{"formula": "ordered Al0.75Ga0.25P", "sg": "No. 215", "xc": "LDA", "ΔE_mix vs. F-43m AlP and F-43m GaP [meV/atom]": 2.063}